Within DFT-r2SCAN, orthorhombic Ni2BC (space group Amm2) (1 + 1 superlattice) is found to have a mean distance from C to its 2 nearest neighbours of 1.579 Å.